First-principles data

* MnCoRuGe in F-43m, 99Ru Mössbauer spectrum: DFT (r2SCAN) Ru isomer shift relative to Ru metal -0.34 mm/s, Mössbauer quadrupole coupling of ruthenium 0.21 mm/s, Vzz(Ru) 2.69 ×10²¹ V/m², asymmetry parameter η of the Ru EFG tensor 0.00
* tetragonal Sr2CuRuO6 in I4/m, ruthenium-99 Mössbauer spectra: DFT (r2SCAN) Ru isomer shift relative to Ru metal 0.25 mm/s, Mössbauer quadrupole coupling of ruthenium -0.38 mm/s, Vzz(Ru) -4.96 ×10²¹ V/m², asymmetry parameter η of the Ru EFG tensor 0.00
* Ta3Nb3Ru2 in Immm, 99Ru Mössbauer spectrum: DFT (r2SCAN) Ru isomer shift relative to Ru metal -0.04 mm/s, Mössbauer quadrupole coupling of ruthenium -0.53 mm/s, Vzz(Ru) -6.80 ×10²¹ V/m², asymmetry parameter η of the Ru EFG tensor 0.01
* FeRuIr2 in P4/mmm, 99Ru Mössbauer spectrum: DFT (r2SCAN) Ru isomer shift relative to Ru metal -0.13 mm/s, Mössbauer quadrupole coupling of ruthenium -0.16 mm/s, Vzz(Ru) -2.11 ×10²¹ V/m², asymmetry parameter η of the Ru EFG tensor 0.00
* monoclinic Y2Ru2CP2 in C2/m, ruthenium-99 Mössbauer spectra: DFT (r2SCAN) Ru isomer shift relative to Ru metal -0.19 mm/s, Mössbauer quadrupole coupling of ruthenium -0.27 mm/s, Vzz(Ru) -3.45 ×10²¹ V/m², asymmetry parameter η of the Ru EFG tensor 0.38
* tetragonal Fe2RuZnN in P4/mmm, ruthenium-99 Mössbauer spectra: DFT (r2SCAN) Ru isomer shift relative to Ru metal -0.51 mm/s, Mössbauer quadrupole coupling of ruthenium 0.12 mm/s, Vzz(Ru) 1.52 ×10²¹ V/m², asymmetry parameter η of the Ru EFG tensor 0.00
* ZrRuIrAl in F-43m, 99Ru Mössbauer spectrum: DFT (r2SCAN) Ru isomer shift relative to Ru metal -0.43 mm/s, Mössbauer quadrupole coupling of ruthenium 0.00 mm/s
* tetragonal Zr2RuZn in P4/mmm, ruthenium-99 Mössbauer spectra: DFT (r2SCAN) Ru isomer shift relative to Ru metal 0.03 mm/s, Mössbauer quadrupole coupling of ruthenium -0.12 mm/s, Vzz(Ru) -1.57 ×10²¹ V/m², asymmetry parameter η of the Ru EFG tensor 0.00
* hexagonal Ba3ZrRu2O9 in P6_3/mmc, ruthenium-99 Mössbauer spectra: DFT (r2SCAN) Ru isomer shift relative to Ru metal -0.24 mm/s, Mössbauer quadrupole coupling of ruthenium 0.82 mm/s, Vzz(Ru) 10.6 ×10²¹ V/m², asymmetry parameter η of the Ru EFG tensor 0.00
* orthorhombic ScRuB4 in Cmmm, ruthenium-99 Mössbauer spectra: DFT (r2SCAN) Ru isomer shift relative to Ru metal -0.20 mm/s, Mössbauer quadrupole coupling of ruthenium 0.20 mm/s, Vzz(Ru) 2.62 ×10²¹ V/m², asymmetry parameter η of the Ru EFG tensor 0.26
* Sc5RuGa2 in Pbam, 99Ru Mössbauer spectrum: DFT (r2SCAN) Ru isomer shift relative to Ru metal 0.26 mm/s, Mössbauer quadrupole coupling of ruthenium -0.95 mm/s, Vzz(Ru) -12.3 ×10²¹ V/m², asymmetry parameter η of the Ru EFG tensor 0.25
* rhombohedral La4Ru2Zn in R-3m, ruthenium-99 Mössbauer spectra: DFT (r2SCAN) Ru isomer shift relative to Ru metal 0.26 mm/s, Mössbauer quadrupole coupling of ruthenium -0.94 mm/s, Vzz(Ru) -12.2 ×10²¹ V/m², asymmetry parameter η of the Ru EFG tensor 0.00
* monoclinic RuAsPo in P2_1/c, ruthenium-99 Mössbauer spectra: DFT (r2SCAN) Ru isomer shift relative to Ru metal -0.51 mm/s, Mössbauer quadrupole coupling of ruthenium 0.32 mm/s, Vzz(Ru) 4.19 ×10²¹ V/m², asymmetry parameter η of the Ru EFG tensor 0.79
* RhRuNbO6 in P-31c, 99Ru Mössbauer spectrum: DFT (r2SCAN) Ru isomer shift relative to Ru metal -0.27 mm/s, Mössbauer quadrupole coupling of ruthenium 0.52 mm/s, Vzz(Ru) 6.70 ×10²¹ V/m², asymmetry parameter η of the Ru EFG tensor 0.00
* PrRuSi2 in P21/m, 99Ru Mössbauer spectrum: DFT (r2SCAN) Ru isomer shift relative to Ru metal -0.27 mm/s, Mössbauer quadrupole coupling of ruthenium -0.24 mm/s, Vzz(Ru) -3.16 ×10²¹ V/m², asymmetry parameter η of the Ru EFG tensor 0.18
* YRu2Al10 in Cmcm, 99Ru Mössbauer spectrum: DFT (r2SCAN) Ru isomer shift relative to Ru metal -0.33 mm/s, Mössbauer quadrupole coupling of ruthenium 0.15 mm/s, Vzz(Ru) 1.90 ×10²¹ V/m², asymmetry parameter η of the Ru EFG tensor 0.38
* tetragonal Ta2VRu in P4/mmm, ruthenium-99 Mössbauer spectra: DFT (r2SCAN) Ru isomer shift relative to Ru metal 0.13 mm/s, Mössbauer quadrupole coupling of ruthenium 0.61 mm/s, Vzz(Ru) 7.93 ×10²¹ V/m², asymmetry parameter η of the Ru EFG tensor 0.00
* monoclinic AgRuF7 in P2_1/c, ruthenium-99 Mössbauer spectra: DFT (r2SCAN) Ru isomer shift relative to Ru metal 0.06 mm/s, Mössbauer quadrupole coupling of ruthenium -0.30 mm/s, Vzz(Ru) -3.82 ×10²¹ V/m², asymmetry parameter η of the Ru EFG tensor 0.24
* tetragonal CeRuSi in P4/nmm, ruthenium-99 Mössbauer spectra: DFT (r2SCAN) Ru isomer shift relative to Ru metal -0.21 mm/s, Mössbauer quadrupole coupling of ruthenium 0.33 mm/s, Vzz(Ru) 4.23 ×10²¹ V/m², asymmetry parameter η of the Ru EFG tensor 0.00
* monoclinic RuTe8Cl2 in C2/c, ruthenium-99 Mössbauer spectra: r2SCAN+rVV10 Ru isomer shift relative to Ru metal -0.53 mm/s, Mössbauer quadrupole coupling of ruthenium -0.27 mm/s, Vzz(Ru) -3.52 ×10²¹ V/m², asymmetry parameter η of the Ru EFG tensor 0.31
* La2RuZn2 in C2/m, 99Ru Mössbauer spectrum: DFT (r2SCAN) Ru isomer shift relative to Ru metal 0.05 mm/s, Mössbauer quadrupole coupling of ruthenium -1.02 mm/s, Vzz(Ru) -13.1 ×10²¹ V/m², asymmetry parameter η of the Ru EFG tensor 0.44
* tetragonal HoRu2Ge2 in I4/mmm, ruthenium-99 Mössbauer spectra: DFT (r2SCAN) Ru isomer shift relative to Ru metal -0.45 mm/s, Mössbauer quadrupole coupling of ruthenium 0.35 mm/s, Vzz(Ru) 4.54 ×10²¹ V/m², asymmetry parameter η of the Ru EFG tensor 0.00
* Y3RuSn2 in Pnma, 99Ru Mössbauer spectrum: DFT (r2SCAN) Ru isomer shift relative to Ru metal -0.19 mm/s, Mössbauer quadrupole coupling of ruthenium 1.07 mm/s, Vzz(Ru) 13.8 ×10²¹ V/m², asymmetry parameter η of the Ru EFG tensor 0.34
* RuIrTe4 in P2/m, 99Ru Mössbauer spectrum: DFT (r2SCAN) Ru isomer shift relative to Ru metal -0.60 mm/s, Mössbauer quadrupole coupling of ruthenium -0.37 mm/s, Vzz(Ru) -4.84 ×10²¹ V/m², asymmetry parameter η of the Ru EFG tensor 0.87
* orthorhombic CeRuB2 in Pnma, ruthenium-99 Mössbauer spectra: DFT (r2SCAN) Ru isomer shift relative to Ru metal -0.20 mm/s, Mössbauer quadrupole coupling of ruthenium 0.65 mm/s, Vzz(Ru) 8.39 ×10²¹ V/m², asymmetry parameter η of the Ru EFG tensor 0.42
* tetragonal Sr2RuGaN in P4/mmm, ruthenium-99 Mössbauer spectra: DFT (r2SCAN) Ru isomer shift relative to Ru metal -0.09 mm/s, Mössbauer quadrupole coupling of ruthenium -1.41 mm/s, Vzz(Ru) -18.2 ×10²¹ V/m², asymmetry parameter η of the Ru EFG tensor 0.00
* rhombohedral Ba2RuIrO6 in R-3m, ruthenium-99 Mössbauer spectra: DFT (r2SCAN) Ru isomer shift relative to Ru metal -0.24 mm/s, Mössbauer quadrupole coupling of ruthenium -0.04 mm/s, Vzz(Ru) -0.55 ×10²¹ V/m², asymmetry parameter η of the Ru EFG tensor 0.00
* orthorhombic PuRuB2 in Pnma, ruthenium-99 Mössbauer spectra: DFT (r2SCAN) Ru isomer shift relative to Ru metal -0.18 mm/s, Mössbauer quadrupole coupling of ruthenium 0.85 mm/s, Vzz(Ru) 10.9 ×10²¹ V/m², asymmetry parameter η of the Ru EFG tensor 0.39
* orthorhombic ScRuCuIn in Pmmm, ruthenium-99 Mössbauer spectra: DFT (r2SCAN) Ru isomer shift relative to Ru metal -0.41 mm/s, Mössbauer quadrupole coupling of ruthenium 0.81 mm/s, Vzz(Ru) 10.4 ×10²¹ V/m², asymmetry parameter η of the Ru EFG tensor 0.46
* orthorhombic Dy3Ru2Ge3 in Cmcm, ruthenium-99 Mössbauer spectra: DFT (r2SCAN) Ru isomer shift relative to Ru metal -0.38 mm/s, Mössbauer quadrupole coupling of ruthenium -0.45 mm/s, Vzz(Ru) -5.82 ×10²¹ V/m², asymmetry parameter η of the Ru EFG tensor 0.51
* monoclinic AgRuVO6 in C2/c, ruthenium-99 Mössbauer spectra: DFT (r2SCAN) Ru isomer shift relative to Ru metal 0.09 mm/s, Mössbauer quadrupole coupling of ruthenium 0.07 mm/s, Vzz(Ru) 0.91 ×10²¹ V/m², asymmetry parameter η of the Ru EFG tensor 0.80
* tetragonal Y2RuGa in P4/mmm, ruthenium-99 Mössbauer spectra: DFT (r2SCAN) Ru isomer shift relative to Ru metal -0.14 mm/s, Mössbauer quadrupole coupling of ruthenium -0.12 mm/s, Vzz(Ru) -1.56 ×10²¹ V/m², asymmetry parameter η of the Ru EFG tensor 0.00